Relaxed structures from a DFT study of these cases, among others:
- the reaction HF(g) → HF(surface, split or whole) on a rearranged form of fluorinated β-Ga2O3(010), with terminal F and bridging F, after adsorbing 0.7 HF per nm²
- the removal of one surface atom as GaF3(g) on a rearranged form of fluorinated β-Ga2O3(010), with terminal F and bridging F, after adsorbing 0.7 HF per nm²
- the reaction HF(g) → HF(surface, split or whole) on a rearranged form of fluorinated β-Ga2O3(010), with terminal F and bridging F, after adsorbing 1.5 HF per nm²
- the removal of one surface atom as GaF3(g) on a rearranged form of fluorinated β-Ga2O3(010), with terminal F and bridging F, after adsorbing 1.5 HF per nm²
- the removal of one surface atom as H2O(g) on a rearranged form of fluorinated β-Ga2O3(010), with terminal F and bridging F, after adsorbing 1.5 HF per nm²
- the reaction HF(g) → HF(surface, split or whole) on a rearranged form of fluorinated β-Ga2O3(010), with terminal F and bridging F, after adsorbing 2.9 HF per nm²
- the removal of one surface atom as GaF3(g) on a rearranged form of fluorinated β-Ga2O3(010), with terminal F and bridging F, after adsorbing 2.9 HF per nm²
- the removal of one surface atom as H2O(g) on a rearranged form of fluorinated β-Ga2O3(010), with terminal F and bridging F, after adsorbing 2.9 HF per nm²

They can include metastable forms and reference structures, such as a clean host or a free molecule. Learned potentials proposed many of the starting structures, and made any amorphous part.

The starting surface (F32Ga48O56), relaxed in r2SCAN+rVV10 with the first 48 atoms held:
136
Lattice="11.595 0 0 -2.9132 11.8541 0 0 0 30" pbc="T T F"
F 0.421 1.846 2.002
F 6.207 1.847 2.006
F 2.45 10.017 2.001
F 8.243 10.016 2
F 1.438 5.93 2.186
F 7.235 5.929 2.186
F 4.337 5.929 2.371
F 10.134 5.93 2.371
Ga 0.072 5.023 3.224
Ga 5.868 5.022 3.224
Ga 2.802 6.839 3.224
Ga 8.6 6.838 3.224
F 1.545 0.019 3.572
F 7.342 0.02 3.572
Ga 1.18 1.976 3.566
Ga 6.975 1.976 3.567
O 1.456 3.825 3.609
F 4.438 3.794 3.647
O 7.253 3.825 3.608
F 10.237 3.793 3.646
O 1.418 8.035 3.608
O 7.216 8.034 3.609
F -1.565 8.067 3.646
F 4.232 8.066 3.645
Ga 1.692 9.885 3.566
Ga 7.489 9.884 3.566
F 1.327 11.842 3.574
F 7.126 11.844 3.573
O 0.003 5.939 4.832
O 2.871 5.923 4.832
O 5.801 5.938 4.832
O 8.669 5.922 4.832
O 2.711 2.022 4.922
O 8.508 2.022 4.923
Ga 2.882 4.02 4.894
Ga 8.68 4.019 4.893
Ga -0.009 7.841 4.893
Ga 5.79 7.84 4.894
O 0.161 9.838 4.921
O 5.959 9.839 4.92
Ga 4.268 1.071 5.055
Ga 10.066 1.071 5.054
O 0.104 1.823 5.086
O 5.9 1.823 5.087
O 2.77 10.037 5.085
O 8.567 10.038 5.085
Ga -1.396 10.79 5.053
Ga 4.402 10.79 5.053
Ga -0.033 4.847 6.322
Ga 2.926 7.014 6.339
Ga 8.691 7.013 6.327
O 4.159 3.976 6.375
O 9.961 3.962 6.371
Ga 5.76 4.875 6.352
O -1.292 7.903 6.378
O 4.537 7.874 6.413
Ga 1.352 1.845 6.526
Ga 7.145 1.868 6.53
O 1.542 3.853 6.467
O 7.335 3.867 6.468
O 1.33 7.997 6.479
O 7.131 8.011 6.451
Ga 1.52 10.001 6.525
O 4.255 0.058 6.592
O 10.06 0.06 6.592
Ga 7.335 9.992 6.558
O -1.372 11.779 6.604
O 4.41 11.812 6.573
O 2.781 2.074 7.945
O 8.571 2.08 7.944
Ga 3.015 4.078 7.903
Ga 8.788 4.083 7.892
O 0.035 5.873 7.88
O 5.813 5.865 7.917
O 2.834 5.983 7.888
O 8.678 5.984 7.871
Ga -0.144 7.77 7.89
O 0.145 1.955 8.02
O 5.923 1.974 8.02
Ga 5.691 7.771 7.995
O 0.12 9.746 8.024
O 5.884 9.791 7.98
O 2.754 9.894 7.974
Ga 4.341 1.081 8.144
Ga 10.136 1.084 8.143
O 8.523 9.908 8.064
Ga 4.337 10.799 8.115
Ga -1.465 10.743 8.152
Ga 1.404 2.023 9.431
O 4.255 4.002 9.393
O 10.05 3.957 9.368
Ga 0.028 4.833 9.395
Ga 8.617 6.976 9.428
O -1.339 7.818 9.449
O 4.349 7.92 9.439
O 7.095 7.927 9.37
Ga 7.178 2.013 9.45
O 1.617 3.938 9.47
O 7.424 3.936 9.5
Ga 5.845 4.924 9.509
Ga 2.867 6.887 9.473
Ga 1.602 9.818 9.459
Ga 7.204 9.794 9.519
O 1.47 0.01 9.648
O 7.23 0.058 9.598
O 1.283 7.896 9.593
O 1.392 11.79 9.63
O 7.262 11.83 9.639
F 5.774 1.829 10.812
F 0.043 1.88 10.812
O 2.727 1.993 10.766
O 8.506 1.959 10.79
F 8.694 5.84 10.842
F 0.099 9.903 10.781
O 2.884 9.935 10.834
F 8.625 9.949 10.848
Ga 3.22 3.786 10.929
Ga 8.957 3.77 10.889
F 2.774 5.779 10.9
F 0.022 5.888 10.892
Ga -0.173 7.832 10.884
O 5.881 10.063 10.863
Ga 2.929 0.177 11.023
F 5.79 5.846 10.986
Ga 4.471 8.929 11.046
Ga -2.892 11.836 11.024
Ga 8.732 0.115 11.055
Ga 2.912 11.784 11.059
F 4.335 0.035 12.235
F -1.428 11.751 12.209
F 7.248 0 12.274
F 10.223 0.121 12.252
F 9.682 3.998 12.441
F 4.214 7.92 12.424
F 3.743 3.927 12.563
F -0.395 7.975 12.574

The surface at one coverage (F33Ga48HO56), relaxed in r2SCAN+rVV10 with the first 48 atoms held:
138
Lattice="11.595 0 0 -2.9132 11.8541 0 0 0 30" pbc="T T F"
F 0.421 1.846 2.002
F 6.207 1.847 2.006
F 2.45 10.017 2.001
F 8.243 10.016 2
F 1.438 5.93 2.186
F 7.235 5.929 2.186
F 4.337 5.929 2.371
F 10.134 5.93 2.371
Ga 0.072 5.023 3.224
Ga 5.868 5.022 3.224
Ga 2.802 6.839 3.224
Ga 8.6 6.838 3.224
F 1.545 0.019 3.572
F 7.342 0.02 3.572
Ga 1.18 1.976 3.566
Ga 6.975 1.976 3.567
O 1.456 3.825 3.609
F 4.438 3.794 3.647
O 7.253 3.825 3.608
F 10.237 3.793 3.646
O 1.418 8.035 3.608
O 7.216 8.034 3.609
F -1.565 8.067 3.646
F 4.232 8.066 3.645
Ga 1.692 9.885 3.566
Ga 7.489 9.884 3.566
F 1.327 11.842 3.574
F 7.126 11.844 3.573
O 0.003 5.939 4.832
O 2.871 5.923 4.832
O 5.801 5.938 4.832
O 8.669 5.922 4.832
O 2.711 2.022 4.922
O 8.508 2.022 4.923
Ga 2.882 4.02 4.894
Ga 8.68 4.019 4.893
Ga -0.009 7.841 4.893
Ga 5.79 7.84 4.894
O 0.161 9.838 4.921
O 5.959 9.839 4.92
Ga 4.268 1.071 5.055
Ga 10.066 1.071 5.054
O 0.104 1.823 5.086
O 5.9 1.823 5.087
O 2.77 10.037 5.085
O 8.567 10.038 5.085
Ga -1.396 10.79 5.053
Ga 4.402 10.79 5.053
Ga -0.04 4.841 6.321
Ga 5.763 4.859 6.335
Ga 2.907 7.016 6.328
O 4.162 3.972 6.373
O 9.938 3.978 6.384
Ga 8.713 6.986 6.367
O -1.278 7.88 6.391
O 4.52 7.889 6.376
Ga 1.356 1.858 6.523
Ga 7.143 1.85 6.539
O 1.547 3.861 6.459
O 7.333 3.859 6.476
O 1.328 8.005 6.456
O 7.137 7.995 6.473
Ga 1.518 9.998 6.526
Ga 7.331 10.002 6.536
O 4.249 0.059 6.59
O 10.065 0.068 6.596
O -1.39 11.794 6.595
O 4.415 11.787 6.596
O 2.78 2.096 7.948
Ga 3.011 4.108 7.897
Ga 8.767 4.1 7.917
O 0.03 5.842 7.876
O 5.845 5.867 7.893
O 2.858 6.004 7.882
Ga -0.118 7.75 7.927
Ga 5.687 7.762 7.9
O 5.924 1.938 8.032
O 0.137 1.996 8.006
O 8.552 2.077 7.955
O 8.642 6.01 7.95
O 0.095 9.782 7.985
O 5.909 9.764 7.955
O 2.734 9.888 8.005
O 8.54 9.88 8.032
Ga 4.326 1.076 8.144
Ga 10.133 1.121 8.134
Ga 4.336 10.74 8.134
Ga -1.471 10.771 8.149
Ga 1.393 2.056 9.424
O 10.044 3.944 9.378
O 4.269 4.018 9.384
Ga 0.011 4.866 9.423
Ga 2.841 6.985 9.447
O -1.3 7.8 9.443
O 1.253 7.906 9.423
O 4.433 7.868 9.38
Ga 1.48 9.803 9.429
Ga 7.162 1.964 9.468
O 7.385 3.891 9.519
O 1.618 3.971 9.487
Ga 5.854 4.912 9.47
Ga 7.279 9.863 9.46
O 10.157 0.002 9.616
O 1.439 0.069 9.62
Ga 8.677 6.984 9.56
O 7.082 7.931 9.563
O 1.376 11.791 9.633
O 4.274 11.821 9.644
F -0.04 9.983 10.742
F 5.763 1.789 10.829
F 0.009 1.927 10.8
O 8.486 1.884 10.794
O 2.708 2.019 10.775
O 5.961 9.957 10.797
F 8.675 10.025 10.797
Ga 8.98 3.682 10.904
Ga 3.191 3.818 10.899
F 8.588 5.714 10.856
F 2.835 5.839 10.856
F -0.007 5.889 10.927
F 5.818 6.044 10.879
Ga 5.497 8.148 10.901
O 2.704 9.87 10.901
Ga -0.01 0.039 11.023
Ga 2.893 0.188 11.01
Ga -0.308 7.846 11.093
Ga 2.872 11.746 11.077
Ga 5.771 11.847 11.052
H 2.328 9.349 11.647
F -1.797 7.846 12.028
F 1.129 8.107 12.107
F 4.291 0.03 12.247
F 10.178 0.103 12.241
F -1.468 11.828 12.209
F 4.302 11.764 12.276
F 9.724 3.908 12.448
F 4.721 7.919 12.428
F 3.916 3.998 12.456

The starting surface (F32Ga48O56), relaxed in r2SCAN+rVV10 with the first 48 atoms held:
136
Lattice="11.595 0 0 -2.9132 11.8541 0 0 0 30" pbc="T T F"
F 0.421 1.846 2.002
F 6.207 1.847 2.006
F 2.45 10.017 2.001
F 8.243 10.016 2
F 1.438 5.93 2.186
F 7.235 5.929 2.186
F 4.337 5.929 2.371
F 10.134 5.93 2.371
Ga 0.072 5.023 3.224
Ga 5.868 5.022 3.224
Ga 2.802 6.839 3.224
Ga 8.6 6.838 3.224
F 1.545 0.019 3.572
F 7.342 0.02 3.572
Ga 1.18 1.976 3.566
Ga 6.975 1.976 3.567
O 1.456 3.825 3.609
F 4.438 3.794 3.647
O 7.253 3.825 3.608
F 10.237 3.793 3.646
O 1.418 8.035 3.608
O 7.216 8.034 3.609
F -1.565 8.067 3.646
F 4.232 8.066 3.645
Ga 1.692 9.885 3.566
Ga 7.489 9.884 3.566
F 1.327 11.842 3.574
F 7.126 11.844 3.573
O 0.003 5.939 4.832
O 2.871 5.923 4.832
O 5.801 5.938 4.832
O 8.669 5.922 4.832
O 2.711 2.022 4.922
O 8.508 2.022 4.923
Ga 2.882 4.02 4.894
Ga 8.68 4.019 4.893
Ga -0.009 7.841 4.893
Ga 5.79 7.84 4.894
O 0.161 9.838 4.921
O 5.959 9.839 4.92
Ga 4.268 1.071 5.055
Ga 10.066 1.071 5.054
O 0.104 1.823 5.086
O 5.9 1.823 5.087
O 2.77 10.037 5.085
O 8.567 10.038 5.085
Ga -1.396 10.79 5.053
Ga 4.402 10.79 5.053
Ga -0.033 4.851 6.323
Ga 5.764 4.85 6.324
Ga 2.907 7.01 6.325
Ga 8.704 7.01 6.323
O 4.158 3.971 6.375
O 9.956 3.97 6.374
O -1.285 7.891 6.374
O 4.513 7.891 6.374
O 1.54 3.85 6.47
O 7.337 3.85 6.47
O 1.334 8.011 6.47
O 7.132 8.011 6.47
O 4.265 0.061 6.59
O 10.063 0.061 6.589
Ga 1.343 1.857 6.561
Ga 7.14 1.858 6.561
Ga 1.532 10.003 6.562
Ga 7.33 10.003 6.562
O -1.391 11.799 6.589
O 4.407 11.799 6.588
Ga 2.987 4.076 7.894
Ga 8.787 4.076 7.893
O 0.065 5.873 7.865
O 5.864 5.873 7.866
O 2.808 5.989 7.867
O 8.607 5.989 7.866
Ga -0.115 7.785 7.892
Ga 5.683 7.785 7.893
O 2.792 2.083 7.984
O 8.589 2.084 7.984
O 0.084 9.776 7.984
O 5.882 9.776 7.984
Ga 4.365 1.083 8.132
Ga 10.162 1.083 8.131
O 0.173 1.963 8.08
O 5.971 1.963 8.08
O 2.703 9.897 8.08
O 8.5 9.897 8.08
Ga -1.489 10.778 8.131
Ga 4.308 10.778 8.131
O 4.229 4.111 9.367
O 10.026 4.111 9.368
Ga 0.063 4.863 9.4
Ga 5.861 4.863 9.401
Ga 2.814 6.997 9.403
Ga 8.612 6.998 9.402
O 4.446 7.749 9.369
O -1.352 7.75 9.369
O 1.621 3.912 9.53
O 7.417 3.911 9.534
O 1.257 7.949 9.535
O 7.055 7.95 9.534
O 1.461 0.011 9.623
O 7.259 0.012 9.622
Ga 1.449 1.914 9.561
Ga 7.248 1.914 9.56
Ga 1.427 9.947 9.562
Ga 7.224 9.948 9.561
O 1.415 11.849 9.623
O 7.214 11.85 9.623
F -0.105 2.14 10.808
O 2.876 2.108 10.846
F 5.689 2.138 10.808
O 8.674 2.108 10.846
F 2.984 9.722 10.808
F 8.78 9.722 10.81
O 0 9.753 10.846
O 5.798 9.754 10.846
Ga 3.156 3.955 10.887
Ga 8.95 3.956 10.887
F 0.091 5.946 10.88
F 2.787 5.911 10.883
F 5.889 5.946 10.881
F 8.584 5.913 10.881
Ga -0.273 7.904 10.887
Ga 5.524 7.905 10.886
Ga 4.261 0.912 11.231
Ga 10.058 0.912 11.231
Ga -1.384 10.949 11.23
Ga 4.414 10.951 11.231
F 5.796 0.003 12.083
F 11.591 0.004 12.083
F 2.896 0.003 12.268
F 8.693 0.004 12.268
F 3.924 4.085 12.447
F 9.716 4.087 12.448
F -1.034 7.771 12.45
F 4.768 7.772 12.451

The surface at one coverage (F34Ga48H2O56), relaxed in r2SCAN+rVV10 with the first 48 atoms held:
140
Lattice="11.595 0 0 -2.9132 11.8541 0 0 0 30" pbc="T T F"
F 0.421 1.846 2.002
F 6.207 1.847 2.006
F 2.45 10.017 2.001
F 8.243 10.016 2
F 1.438 5.93 2.186
F 7.235 5.929 2.186
F 4.337 5.929 2.371
F 10.134 5.93 2.371
Ga 0.072 5.023 3.224
Ga 5.868 5.022 3.224
Ga 2.802 6.839 3.224
Ga 8.6 6.838 3.224
F 1.545 0.019 3.572
F 7.342 0.02 3.572
Ga 1.18 1.976 3.566
Ga 6.975 1.976 3.567
O 1.456 3.825 3.609
F 4.438 3.794 3.647
O 7.253 3.825 3.608
F 10.237 3.793 3.646
O 1.418 8.035 3.608
O 7.216 8.034 3.609
F -1.565 8.067 3.646
F 4.232 8.066 3.645
Ga 1.692 9.885 3.566
Ga 7.489 9.884 3.566
F 1.327 11.842 3.574
F 7.126 11.844 3.573
O 0.003 5.939 4.832
O 2.871 5.923 4.832
O 5.801 5.938 4.832
O 8.669 5.922 4.832
O 2.711 2.022 4.922
O 8.508 2.022 4.923
Ga 2.882 4.02 4.894
Ga 8.68 4.019 4.893
Ga -0.009 7.841 4.893
Ga 5.79 7.84 4.894
O 0.161 9.838 4.921
O 5.959 9.839 4.92
Ga 4.268 1.071 5.055
Ga 10.066 1.071 5.054
O 0.104 1.823 5.086
O 5.9 1.823 5.087
O 2.77 10.037 5.085
O 8.567 10.038 5.085
Ga -1.396 10.79 5.053
Ga 4.402 10.79 5.053
Ga -0.039 4.845 6.325
Ga 5.765 4.859 6.338
Ga 2.911 7.011 6.336
Ga 8.716 7.008 6.337
O 4.16 3.976 6.376
O 9.948 3.965 6.376
O -1.27 7.886 6.4
O 4.523 7.884 6.377
Ga 7.136 1.844 6.539
Ga 1.357 1.859 6.524
O 1.547 3.864 6.464
O 7.332 3.854 6.472
O 1.331 8.003 6.46
O 7.137 8 6.464
Ga 1.523 9.997 6.536
Ga 7.323 10.005 6.53
O 4.248 0.058 6.594
O 10.062 0.071 6.594
O -1.386 11.795 6.596
O 4.405 11.785 6.599
Ga 3.009 4.115 7.9
Ga 8.773 4.086 7.897
O 0.018 5.848 7.884
O 5.853 5.86 7.897
O 2.857 6.009 7.896
O 8.649 5.99 7.892
Ga -0.095 7.755 7.937
Ga 5.683 7.764 7.912
O 5.901 9.778 7.939
O 5.914 1.945 8.033
O 0.135 1.998 8.004
O 2.78 2.097 7.954
O 8.548 2.082 7.953
O 0.096 9.775 8.001
O 2.724 9.884 8.021
O 8.537 9.887 8.024
Ga 10.131 1.124 8.129
Ga 4.323 10.741 8.147
Ga -1.469 10.767 8.147
Ga 4.323 1.067 8.154
Ga 1.388 2.057 9.423
O 4.255 4.029 9.398
O 10.029 3.95 9.375
Ga -0.001 4.873 9.433
O -1.33 7.813 9.45
O 1.262 7.89 9.449
O 4.475 7.853 9.401
Ga 7.257 9.87 9.435
Ga 7.161 1.97 9.465
O 7.373 3.901 9.532
O 1.598 3.972 9.497
Ga 5.838 4.921 9.48
Ga 2.876 6.996 9.471
Ga 8.649 6.972 9.456
O 7.082 7.932 9.485
Ga 1.481 9.775 9.472
O 10.158 0.007 9.608
O 1.439 0.068 9.62
O 1.375 11.779 9.65
O 4.279 11.851 9.635
F 5.763 1.813 10.834
F 0.001 1.928 10.801
O 8.49 1.889 10.792
O 2.699 2.021 10.778
F 8.565 5.763 10.808
F -0.065 9.963 10.751
O 5.948 9.96 10.774
F 8.665 10.02 10.782
Ga 8.95 3.693 10.889
Ga 3.168 3.825 10.907
F 2.788 5.824 10.865
F -0.127 5.893 10.937
F 5.783 6.049 10.91
O 2.718 9.934 10.889
Ga 11.58 0.039 11.009
Ga 2.892 0.19 11.017
Ga 5.593 8.116 10.975
Ga 5.769 11.846 11.037
Ga -0.446 7.853 11.111
Ga 2.872 11.779 11.091
H 3.011 9.268 11.549
F 9.567 7.883 12.043
F 4.235 8.092 12.122
F 10.178 0.09 12.233
H 8.145 7.906 12.199
F 0.854 8.027 12.247
F -1.478 11.816 12.205
F 4.285 0.069 12.256
F 7.154 7.899 12.303
F 4.312 11.778 12.28
F 3.898 4.002 12.465
F 9.612 3.979 12.46

The surface at one coverage (F36Ga48H4O56), relaxed in r2SCAN+rVV10 with the first 48 atoms held:
144
Lattice="11.595 0 0 -2.9132 11.8541 0 0 0 30" pbc="T T F"
F 0.421 1.846 2.002
F 6.207 1.847 2.006
F 2.45 10.017 2.001
F 8.243 10.016 2
F 1.438 5.93 2.186
F 7.235 5.929 2.186
F 4.337 5.929 2.371
F 10.134 5.93 2.371
Ga 0.072 5.023 3.224
Ga 5.868 5.022 3.224
Ga 2.802 6.839 3.224
Ga 8.6 6.838 3.224
F 1.545 0.019 3.572
F 7.342 0.02 3.572
Ga 1.18 1.976 3.566
Ga 6.975 1.976 3.567
O 1.456 3.825 3.609
F 4.438 3.794 3.647
O 7.253 3.825 3.608
F 10.237 3.793 3.646
O 1.418 8.035 3.608
O 7.216 8.034 3.609
F -1.565 8.067 3.646
F 4.232 8.066 3.645
Ga 1.692 9.885 3.566
Ga 7.489 9.884 3.566
F 1.327 11.842 3.574
F 7.126 11.844 3.573
O 0.003 5.939 4.832
O 2.871 5.923 4.832
O 5.801 5.938 4.832
O 8.669 5.922 4.832
O 2.711 2.022 4.922
O 8.508 2.022 4.923
Ga 2.882 4.02 4.894
Ga 8.68 4.019 4.893
Ga -0.009 7.841 4.893
Ga 5.79 7.84 4.894
O 0.161 9.838 4.921
O 5.959 9.839 4.92
Ga 4.268 1.071 5.055
Ga 10.066 1.071 5.054
O 0.104 1.823 5.086
O 5.9 1.823 5.087
O 2.77 10.037 5.085
O 8.567 10.038 5.085
Ga -1.396 10.79 5.053
Ga 4.402 10.79 5.053
Ga -0.05 4.847 6.316
Ga 5.748 4.846 6.317
Ga 2.914 7.008 6.34
Ga 8.711 7.007 6.34
O 4.14 3.968 6.382
O 9.938 3.968 6.382
O -1.273 7.886 6.389
O 4.525 7.887 6.389
O 1.526 3.847 6.467
O 7.324 3.847 6.468
O 1.335 8.013 6.467
O 7.133 8.013 6.467
Ga 1.532 9.994 6.536
Ga 7.33 9.994 6.537
O 4.257 0.047 6.574
O 10.055 0.048 6.573
Ga 1.342 1.848 6.558
Ga 7.14 1.848 6.558
O -1.388 11.79 6.603
O 4.409 11.79 6.602
Ga 2.944 4.092 7.893
Ga 8.741 4.092 7.893
O 0.063 5.856 7.861
O 5.861 5.856 7.861
O 2.825 6.018 7.901
O 8.623 6.018 7.901
Ga -0.099 7.769 7.918
Ga 5.699 7.769 7.918
O 2.761 2.06 7.984
O 8.559 2.06 7.985
O 0.089 9.792 7.995
O 5.886 9.792 7.995
O 2.738 9.898 8.036
O 8.536 9.898 8.036
Ga 4.334 1.072 8.11
Ga 10.132 1.072 8.11
O 0.153 1.921 8.063
O 5.95 1.921 8.063
Ga -1.475 10.807 8.179
Ga 4.322 10.807 8.179
O 9.985 4.073 9.35
O 4.188 4.073 9.35
Ga 0.024 4.815 9.367
Ga 5.822 4.815 9.367
O -1.26 7.726 9.443
O 4.537 7.726 9.443
O 1.584 3.883 9.48
O 7.382 3.882 9.48
Ga 2.869 7.046 9.453
Ga 8.667 7.046 9.453
O 1.28 7.975 9.484
O 7.078 7.975 9.484
Ga 1.456 9.933 9.454
Ga 7.253 9.933 9.454
Ga 1.397 1.894 9.556
Ga 7.194 1.894 9.556
O 1.328 11.828 9.598
O 7.125 11.828 9.598
O -1.529 11.833 9.732
O 4.268 11.833 9.732
F -0.189 2.16 10.733
F 5.609 2.16 10.733
F -0.138 9.786 10.719
F 5.66 9.786 10.719
F 2.68 5.856 10.84
F 8.478 5.857 10.84
F 2.827 9.799 10.78
F 8.624 9.799 10.78
O 2.777 2.123 10.867
O 8.574 2.123 10.867
Ga 3.106 3.963 10.868
Ga 8.903 3.963 10.868
F 0.018 5.793 10.916
F 5.816 5.793 10.916
Ga -0.145 7.72 11.016
Ga 5.653 7.72 11.016
Ga 4.156 0.945 11.182
Ga 9.953 0.945 11.182
Ga -1.622 11.011 11.427
Ga 4.176 11.011 11.427
F -1.637 7.712 12.083
F 4.161 7.711 12.083
F 5.575 0.151 12.152
F 11.372 0.151 12.152
F -0.052 11.827 12.224
F 5.746 11.827 12.224
F 1.065 8.024 12.26
F 6.862 8.024 12.26
F 3.886 4.064 12.429
F 9.684 4.064 12.429
H -1.75 8.954 12.754
H 4.047 8.954 12.754
O -1.631 9.941 13.028
O 4.167 9.941 13.028
H -0.782 9.991 13.489
H 5.015 9.991 13.489

The surface at one coverage (F38Ga48H6O56), relaxed in r2SCAN+rVV10 with the first 48 atoms held:
148
Lattice="11.595 0 0 -2.9132 11.8541 0 0 0 30" pbc="T T F"
F 0.421 1.846 2.002
F 6.207 1.847 2.006
F 2.45 10.017 2.001
F 8.243 10.016 2
F 1.438 5.93 2.186
F 7.235 5.929 2.186
F 4.337 5.929 2.371
F 10.134 5.93 2.371
Ga 0.072 5.023 3.224
Ga 5.868 5.022 3.224
Ga 2.802 6.839 3.224
Ga 8.6 6.838 3.224
F 1.545 0.019 3.572
F 7.342 0.02 3.572
Ga 1.18 1.976 3.566
Ga 6.975 1.976 3.567
O 1.456 3.825 3.609
F 4.438 3.794 3.647
O 7.253 3.825 3.608
F 10.237 3.793 3.646
O 1.418 8.035 3.608
O 7.216 8.034 3.609
F -1.565 8.067 3.646
F 4.232 8.066 3.645
Ga 1.692 9.885 3.566
Ga 7.489 9.884 3.566
F 1.327 11.842 3.574
F 7.126 11.844 3.573
O 0.003 5.939 4.832
O 2.871 5.923 4.832
O 5.801 5.938 4.832
O 8.669 5.922 4.832
O 2.711 2.022 4.922
O 8.508 2.022 4.923
Ga 2.882 4.02 4.894
Ga 8.68 4.019 4.893
Ga -0.009 7.841 4.893
Ga 5.79 7.84 4.894
O 0.161 9.838 4.921
O 5.959 9.839 4.92
Ga 4.268 1.071 5.055
Ga 10.066 1.071 5.054
O 0.104 1.823 5.086
O 5.9 1.823 5.087
O 2.77 10.037 5.085
O 8.567 10.038 5.085
Ga -1.396 10.79 5.053
Ga 4.402 10.79 5.053
Ga -0.049 4.842 6.307
Ga 5.749 4.842 6.307
Ga 2.918 7.014 6.336
Ga 8.715 7.013 6.336
O 4.143 3.965 6.377
O 9.94 3.965 6.376
O -1.27 7.895 6.391
O 4.527 7.896 6.391
O 1.525 3.842 6.462
O 7.323 3.842 6.462
O 1.339 8.017 6.465
O 7.137 8.017 6.465
Ga 1.532 10.005 6.54
Ga 7.33 10.005 6.54
O 4.259 0.057 6.59
O 10.057 0.057 6.59
Ga 1.337 1.84 6.562
Ga 7.135 1.839 6.562
O -1.385 11.787 6.599
O 4.412 11.786 6.598
O 0.063 5.86 7.844
O 5.86 5.86 7.844
Ga 2.939 4.085 7.87
Ga 8.736 4.085 7.87
O 2.829 6.017 7.893
O 8.627 6.017 7.893
Ga -0.083 7.778 7.915
Ga 5.715 7.778 7.915
O 2.761 2.056 7.987
O 8.559 2.055 7.987
O 0.098 9.797 8.006
O 5.896 9.797 8.006
O 2.733 9.905 8.04
O 8.531 9.905 8.04
O 0.151 1.91 8.069
O 5.948 1.909 8.07
Ga 4.33 1.055 8.16
Ga 10.127 1.055 8.159
Ga -1.473 10.802 8.171
Ga 4.324 10.801 8.171
O 4.177 4.077 9.345
O 9.974 4.077 9.344
Ga 0.01 4.821 9.342
Ga 5.807 4.821 9.342
O 1.568 3.891 9.442
O 7.366 3.891 9.442
Ga 2.878 7.06 9.437
Ga 8.676 7.06 9.437
O -1.239 7.698 9.443
O 4.558 7.699 9.444
O 1.287 7.972 9.475
O 7.085 7.972 9.475
Ga 1.467 9.964 9.476
Ga 7.264 9.965 9.476
Ga 1.395 1.861 9.556
Ga 7.192 1.86 9.557
O 4.255 0.001 9.682
O 10.052 0.001 9.682
O -1.507 11.807 9.723
O 4.29 11.806 9.723
F -0.155 2.176 10.733
F 5.642 2.175 10.733
F -0.107 9.745 10.735
F 2.875 9.726 10.749
F 5.691 9.745 10.735
F 8.672 9.726 10.749
Ga 3.019 3.976 10.788
Ga 8.816 3.976 10.788
F 2.678 5.858 10.831
F 8.475 5.858 10.831
O 2.764 2.145 10.859
O 8.561 2.145 10.859
F 0.021 5.747 10.922
F 5.819 5.747 10.922
Ga -0.111 7.692 11.009
Ga 5.687 7.692 11.009
Ga 4.178 0.996 11.33
Ga 9.976 0.996 11.33
Ga -1.595 10.958 11.415
Ga 4.202 10.958 11.415
F 5.645 0.054 12.121
F 11.442 0.054 12.121
F -1.587 7.633 12.091
F 4.21 7.633 12.091
F 1.115 7.949 12.25
F 6.913 7.949 12.25
F -0.071 11.789 12.217
F 5.727 11.789 12.217
F 3.71 4.15 12.47
F 9.508 4.15 12.47
H -1.715 8.894 12.77
H 4.082 8.894 12.77
H 4.064 2.972 12.904
H 9.862 2.972 12.904
O -1.594 9.876 13.029
O 4.204 9.876 13.029
F 4.331 1.997 13.065
F 10.128 1.997 13.065
H -0.74 9.932 13.479
H 5.057 9.933 13.479
